First-principles data

Task: estimate the r²SCAN result for Fe3Al2Si (space group P-3m1).
Answer: average DOS within approximately ±0.2 eV of the Fermi level 0.764 states/eV per atom, spin polarization near the Fermi level -65.64 % and largest local magnetic moment (spin contribution) 0.683 μ_B

Q: What does AM05 give for tetragonal Ca2MgAuN (space group P4/mmm) (in the Ca2MgZnN lattice)?
A: The average DOS within approximately ±0.2 eV of the Fermi level is 0.550 states/eV per atom.

Q: What does r²SCAN give for tetragonal WPd8 (space group I4/mmm) (under +2.4% shear between [100] and [001])?
A: The average DOS within approximately ±0.2 eV of the Fermi level is 0.699 states/eV per atom, the strain energy is 2.734 meV atom⁻¹ and the σ_shear is 2.437 GPa.

Q: What does HISS give for rhombohedral Fe5Co2Pd (space group R3m)?
A: The average DOS within approximately ±0.2 eV of the Fermi level is 0.308 states/eV per atom, the spin polarization near the Fermi level is -34.21 % and the largest local magnetic moment (spin contribution) is 3.338 μ_B.

Task: estimate the LDA result for orthorhombic La4Ir3Ge (space group Pmm2) (P = 6 GPa).
Answer: average DOS within approximately ±0.2 eV of the Fermi level 0.557 states/eV per atom

Q: What does PBEsol give for TaRh2Co (space group Ama2) (on the lattice of WRh2Co)?
A: The average DOS within approximately ±0.2 eV of the Fermi level is 0.739 states/eV per atom.

Q: What does r²SCAN give for orthorhombic scandium disilicide (space group Cmcm)?
A: The average DOS within approximately ±0.2 eV of the Fermi level is 0.356 states/eV per atom.

Q: What does r2SCAN+D3(BJ) give for monoclinic ZrWV2C4 (space group C2/m)?
A: The average DOS within approximately ±0.2 eV of the Fermi level is 0.404 states/eV per atom.

Q: What does PBEsol give for rhombohedral Ca2TiRh3 (space group R-3m) ((11-20) biaxial strain, ε = +3.6%)?
A: The average DOS within approximately ±0.2 eV of the Fermi level is 0.907 states/eV per atom, the strain energy is 27.06 meV atom⁻¹ and the ⟨σ∥⟩ (tension positive) is 6.666 GPa.

Task: estimate the r²SCAN result for monoclinic FeCo2Pt3 (space group Cm).
Answer: average DOS within approximately ±0.2 eV of the Fermi level 0.784 states/eV per atom, spin polarization near the Fermi level -56.01 % and largest local magnetic moment (spin contribution) 3.068 μ_B

Task: estimate the OFR2 result for tetragonal Ni3Bi (space group I4/mmm).
Answer: average DOS within approximately ±0.2 eV of the Fermi level 0.876 states/eV per atom and Fermi-surface average of vF 3.322 10⁵ m/s

Task: estimate the r²SCAN result for tetragonal MnCo2Ni (space group I-4m2) (in the WCo2Ni lattice).
Answer: average DOS within approximately ±0.2 eV of the Fermi level 0.804 states/eV per atom, Fermi-surface average of vF 3.117 10⁵ m/s, spin polarization near the Fermi level -62.80 % and largest local magnetic moment (spin contribution) 3.567 μ_B